crystal; symmetry; case; method; result
SnC2N2Se2; P-1; -; rev-vdW-DF2; calculated smallest direct gap 2.142 eV
stannite SnCdCu2Te4; -; +1.2% equibiaxial strain in (110); B3PW91; calculated smallest direct gap 0.818 eV
GaIn2BN4; I-42m; -; r²SCAN+SOC; calculated smallest direct gap 0.872 eV
stannite-type HgCu2SiTe4; -; pressurized to 3 GPa; GW (G0W0 from r²SCAN); calculated smallest direct gap 0.805 eV
Na3Ba3P2Bi; P-62m; at 3 GPa; HSE06; "calculated smallest direct gap 1.327 eV; hole conductivity effective mass (directional harmonic mean) 0.352 m₀"
AuNa2K3O2Te; P-4m2; -; r²SCAN+D3(BJ)-ATM; calculated smallest direct gap 1.897 eV
CdPbSSe; R-3m; -; HSE06; calculated smallest direct gap 1.325 eV
C4Cl3CoO4Sn; R3; -; r2SCAN; calculated smallest direct gap 3.214 eV